{"compound": "Sc12Co6Sb", "space_group": "Im-3", "method": "r2SCAN", "remark": "the magnetic order is undecided", "net moment [μB/atom]": 0.05}